Calculated properties

- fully passivated Si(100)-2×1 with one NH2 on each dimer atom along one side of the row and one H on each along the other, band of the Mo-N stretch of NH bonded to Mo and Si (mixed with the Si-N stretch of NH bonded to Mo and Si; one mode per cell) at the reacting site after the step N-H* + MoO2Cl2 → N-MoO2Cl* + HCl, A_cell = 1.2 nm²: GGA-PBEsol (remark: the product may have lower forms) bond length averaged over the stretching bonds 1.899 Å
- a-SiO2 with 4.1 surface OH sites per nm², band of the O-H stretch of OH bonded to Si (one mode per cell) at the reacting site before the step O-H* + SiMe3(OEt) → O-SiMe3* + EtOH, A_cell = 1.5 nm²: GGA-PBEsol (remark: one small patch, and a learned potential made the glass) bond length averaged over the stretching bonds 0.971 Å
- β-Si3N4(0001) with surface densities of 6.0 nm⁻² for NH2 and 6.0 nm⁻² for NH, band of the N-H stretch of weakly hydrogen-bonded NH bonded to two Si (mixed with the antisymmetric N-H stretch of NH2 bonded to Hf and Si; one mode per cell) at the reacting site after the step N-H* + Hf(NMe2)4 → N-Hf(NMe2)3* + HNMe2, A_cell = 1.5 nm²: rev-vdW-DF2 (remark: the product may have lower forms) bond length averaged over the stretching bonds 1.022 Å